Computed values

rev-vdW-DF2 gives 2% biaxially compressed free-standing ML 2H-WS2 containing one F_S defect (remark: a lower bound, as the guest's own compounds aren't counted; not checked against measurements) a formation energy of the neutral defect under W-rich conditions, with μ_F referenced to F2 gas of -1.42 eV and a formation energy of the neutral defect under S-rich conditions, with μ_F referenced to F2 gas of -0.20 eV. r2SCAN+rVV10 predicts that Ru-for-Se substitution in a freestanding 2H-phase MoSe2 monolayer (remark: not checked against measurements) has a neutral defect formation energy, μ_Ru from hcp Ru, μ_Se from solid Se of 4.61 eV. rev-vdW-DF2 gives substrate-free 1L 2H-MoS2 with one Zn adatom (remark: not checked against measurements) a formation energy of the neutral defect relative to hcp Zn of 0.94 eV. rev-vdW-DF2 gives Ni on W's site beside an adatom of H in free-standing monolayer 2H-WSe2 (remark: not checked against measurements) a formation energy when neutral (from fcc Ni, H2 gas and bcc W) of 3.18 eV. HSE06 predicts that Pd atom adsorbed on the surface of a freestanding 1T-ZrS2 monolayer (remark: a hybrid suits the metal reservoir poorly; not checked against measurements) has an E_f(q = 0), μ_Pd = μ(fcc Pd) of -0.02 eV.